Simulation summary

At the r2SCAN meta-GGA level, monoclinic LaCoAl (P2₁/c, No. 14) shows a states at the Fermi level of 0.59 per eV per atom.